Simulation summary

Formula & Symmetry & Functional & Cell volume per atom [Å³ per atom] \\
\hline
orthorhombic As1 Ir1 S1 & Pca2$_1$, #29 & DFT (r2SCAN) & 16.4 \\
SrB2O3F2 & P321 & DFT (r2SCAN) & 9.7 \\